At the r2SCAN meta-GGA level, tetragonal La2AgSn8 (No. 123) shows a nearest neighbours (Ag–Sn) of 2.94 Å and a nearest neighbours (La–Sn) of 3.33 Å.
According to r2SCAN meta-GGA, tetragonal NaLi2NpS4 (No. 119) has an energy of formation of -1.49 eV per atom.
At the r2SCAN meta-GGA level, tetragonal Ca2Ni3ZnP4 (No. 115) shows a resistivity times mean free path along worst axis of 42.1 ×10⁻¹⁶ Ω m².
According to r2SCAN meta-GGA, Mn2Pd8As (P4/mmm) has a shear modulus of 59.3 GPa, a Young's modulus of 158 GPa, a Poisson ratio of 0.33, a density of 10.2 g/cm³, a hydrostatic bulk modulus of 159 GPa and a universal anisotropy index of 0.44.
At the r2SCAN meta-GGA level, tetragonal Ag2MgSiS4 (No. 82) shows an electrons per atom (filled shells, Ag 4d) of 9.9, a band centre from the valence band top (filled shells, Ag 4d) of -2.81 eV, an electrons per atom (filled shells, Si 3p) of 2.2, an electrons per atom (filled shells, S 3p) of 5.0 and a band centre from the valence band top (filled shells, S 3p) of -2.97 eV.
At the r²SCAN+U level, trigonal Rb3ZnMn2F9 (No. 164) shows an electrons per atom (filled shells, Rb 4p) of 6.0, a band centre from the valence band top (filled shells, Rb 4p) of -9.22 eV, an electrons per atom (filled shells, Zn 3d) of 10, a band centre from the valence band top (filled shells, Zn 3d) of -4.48 eV, an electrons per atom (filled shells, Mn 3d) of 5.1 and a band centre from the valence band top (filled shells, Mn 3d) of -1.63 eV.
At the r2SCAN meta-GGA level, rhombohedral SrCuZn2 (No. 160) shows a resistivity times mean free path along worst axis of 28.5 ×10⁻¹⁶ Ω m².
At the r2SCAN meta-GGA level, monoclinic Mn2Pd8Bi (No. 12) shows a volume of 15.7 Å³ per atom.
At the r²SCAN+rVV10 level, triclinic C8H14NO7V (No. 2) shows a quadrupole coupling size (V) of 6.52 MHz and a highest NQR line (V) of 1.36 MHz.
At the r²SCAN+rVV10 level, triclinic RbAg5Cl8 (No. 2) shows an electrons per atom (filled shells, Rb 4p) of 6.0, a band centre from the valence band top (filled shells, Rb 4p) of -10.14 eV, an electrons per atom (filled shells, Ag 4d) of 9.7, a band centre from the valence band top (filled shells, Ag 4d) of -2.65 eV, an electrons per atom (filled shells, Cl 3p) of 5.5 and a band centre from the valence band top (filled shells, Cl 3p) of -2.87 eV.
According to r2SCAN meta-GGA, rhombohedral Mg2CoCr3S8 (No. 166) has a mean spins with what they induce (Cr) of 3 μB.
According to r2SCAN meta-GGA, cubic MoCo4Pt (No. 216) has a volume of 12.3 Å³ per atom.